Calculated properties

| crystal | space group | system | theory | remark | result |
|---|---|---|---|---|---|
| (110) Bi₂Ni₃Te₂ surface | #12 | 11.3 Å thick film | DFT-r2SCAN | - | density of states within about 0.2 eV of the Fermi energy 0.514 states/eV per atom |
| (100) TaHfC₂ surface | #129 | 8.0 Å thick film | DFT-HSE06 | - | density of states within about 0.2 eV of the Fermi energy 0.224 states/eV per atom |
| AgC₂N₃ | #62 | Bi on the Ag site, 25% Bi substitution | DFT-PBEsol | - | computed energy gap between occupied and unoccupied states 0.183 eV |
| Sc3As2Te | C2/m | - | DFT (LDA) | - | cell volume per atom 21 Å3/atom |
| (010) PtIr₂ surface | #63 | 11.6 Å thick film | DFT-HSE06 | - | work function φ 5.8 eV |
| AgK₂Fr₃P₂ | #166 | - | DFT-PBEsol | - | electron band mass 0.16 m_0 |
| (010) Cu₂Ti surface | #63 | 9.0 Å thick film | DFT-r2SCAN | - | density of states within about 0.4 eV of the Fermi energy 0.628 states/eV per atom |
| AgHg2BS4 | Pmn21 | Cl substituting for S (site 3 of 3), 1 in 16 | DFT-r2SCAN | - | lattice parameter a 7.939 angstrom; cell parameter along the b axis 6.655 angstrom; c-axis lattice parameter 6.517 angstrom; average nearest-neighbor distance at the doped site 1.906 angstrom; volume change per atom 3.344 % |
| (100) TcSrO₃ surface | #12 | 6.1 Å thick film | DFT (LDA) | doubtful: it includes the strain energy of another functional's geometry | surface energy σ 0.6 J/m^2 |
| MgCd2S3 | Cmc21 | (010) surface, 7.1 Å film | optPBE-vdW | - | E_vac − E_VBM 6.3 eV |
| RhCa₃ | #62 | - | DFT (LDA) | doubtful: it includes the strain energy of another functional's geometry | enthalpy of formation -0.3 eV per atom |
| AgBO2 | I-42d | (110) surface, 11.5 Å film | DFT-PBEsol | - | surface energy σ 0.4 J/m^2 |
| Mn2CoAl | F-43m | Au substituting for Co, 1 in 8 | MACE-MPA-0 (machine-learned potential) | - | substitution energy 1.0 eV |
| SnNiRhLaAs | #129 | - | r2SCAN+rVV10 | - | density of states within about 0.2 eV of the Fermi energy 0.565 states/eV per atom |
| Mn₂NiCo | #123 | - | AM05 | - | magnetic moment per atom 2.2 μB per atom |
| Zn₂BeS₃ | #44 | - | DFT-HSE06 | - | enthalpy of formation -1.0 eV per atom |